1. underdense amorphous InGaZnO₄ of density 5.53 g/cm³, Ga atom (bonded to 4 O; to 5 O without the defect; 2.24 Å from the defect) at an O vacancy holding one H (charge -1; as H on metal; the missing O was bonded to 1 Ga and 3 Zn; nearest metals Zn at 2.0 Å, Ga at 2.2 Å, Zn at 2.5 Å, Zn at 2.5 Å and Zn at 2.7 Å): LAK on r2SCAN geometries (remark: such values missed their lab check; a learned potential made the glass; it may ionize in a larger cell; metals trap two of the electrons, and in HSE06 such forms are almost never as stable as charge +1) ⁷¹Ga quadrupolar coupling constant C_Q 42.8 MHz